Simulation summary

formula & symmetry & theory & computed E_gap [eV] \\
\hline
monoclinic Sn2GeZnSe4 & Pm & r²SCAN0 & 1.19 \\